Simulation summary

We ran DD-PBE0 on HSE06 geometries on a Ga–Cl defect pair (Ga<sub>Si</sub>–Cl<sub>C</sub>) in 4H-carborundum (4H polytype, charge +1, spin 1/2, on the hexagonal site of C and the hexagonal site of Si, about Cs symmetry, nucleus: Si with 3 C at 1.83 Å, 1 Cl at 2.47 Å and 3 Si at 2.62 to 2.63 Å, with the most spin) (remark: the isotropic part lacks core polarization) and found that its Fermi-contact hyperfine coupling a for silicon-29 is -102 MHz and its b(²⁹Si) (A∥ = a + 2b) is -43.9 MHz. We ran HSE06 on Ga on Si's site next to interstitial Mn in diamond cubic Si (Fd-3m) (charge +1, spin 5/2, about C3v symmetry, nucleus: Si with 4 Si at 2.34 to 2.42 Å and 1 Mn at 2.52 Å, 2.52 Å from the atom with the most spin, mean of 3 alike) (remark: the isotropic part lacks core polarization) and found that its Fermi-contact hyperfine coupling a for silicon-29 is 3.96 MHz and its b(²⁹Si) (A∥ = a + 2b) is 0.80 MHz. We ran DD-PBE0 on HSE06 geometries on Ga on Si's site next to interstitial H in zinc-blende SiGe (F-43m) (an ordered alloy, charge -1, spin 1/2, about Cs symmetry, nucleus: Si with 4 Ge at 2.39 to 2.40 Å, 8.23 Å from the atom with the most spin, mean of 2 alike) (remark: this charge is never the stable one; probably depends on the cell's size; the isotropic part lacks core polarization) and found that its Fermi-contact hyperfine coupling a for silicon-29 is -23.9 MHz and its b(²⁹Si) (A∥ = a + 2b) is -1.05 MHz. We ran PBEsol on HSE06 geometries on Ag replacing Si (Ag<sub>Si</sub>) in beta-trisilicon tetranitride (P6<sub>3</sub>/m, no. 176) (charge 0, spin 3/2, about Cs symmetry, nucleus: Si with 4 N at 1.71 to 1.74 Å, 4.13 Å from the atom with the most spin, mean of 2 alike) (remark: the isotropic part lacks core polarization) and found that its Fermi-contact hyperfine coupling a for silicon-29 is 3.31 MHz and its b(²⁹Si) (A∥ = a + 2b) is -0.46 MHz. When a Si–Al defect pair (Si<sub>Ge</sub>–Al<sub>Ge</sub>) in argutite (germanium(IV) oxide) (charge 0, spin 1/2, about Cs symmetry, nucleus: Si with 6 O at 1.75 to 1.94 Å, part of the defect, 1.94 Å from the atom with the most spin) is calculated with PBEsol on HSE06 geometries (remark: the isotropic part lacks core polarization), the Fermi-contact hyperfine coupling a for silicon-29 is 11.5 MHz and the b(²⁹Si) (A∥ = a + 2b) is -0.10 MHz. We ran r2SCAN on HSE06 geometries on Fe replacing Hf (Fe<sub>Hf</sub>) in hafnon (hafnium(IV) silicate) (charge 0, spin 3, about C1 symmetry, nucleus: Si with 4 O at 1.59 to 1.67 Å, 3.28 Å from the atom with the most spin) (remark: the ground state is unsure; the isotropic part lacks core polarization) and found that its Fermi-contact hyperfine coupling a for silicon-29 is 4.40 MHz and its b(²⁹Si) (A∥ = a + 2b) is -0.32 MHz. When a Na–N defect pair (Na<sub>i</sub>–N<sub>O</sub>) in alpha-quartz silicon(IV) oxide (P3<sub>2</sub>21, no. 154) (charge -1, spin 1/2, about C1 symmetry, nucleus: Si with 4 O at 1.66 to 1.76 Å, with the most spin) is calculated with PBEsol on HSE06 geometries (remark: this charge is never the stable one; the isotropic part lacks core polarization), the Fermi-contact hyperfine coupling a for silicon-29 is -750 MHz and the b(²⁹Si) (A∥ = a + 2b) is -32.1 MHz.